DFT results

InP(110) (clean surface), reaction H2O(g) → OH* + H* (dissociative adsorption; OH goes to the In atom and H to the P atom) at two top atoms that surface each other across a trough (bare In and bare P), in-plane supercell area of 1.47 nm² | r2SCAN+rVV10 | final-state O–In bond length (new bond): 2.06 Å | final-state H–P bond length (new bond): 1.42 Å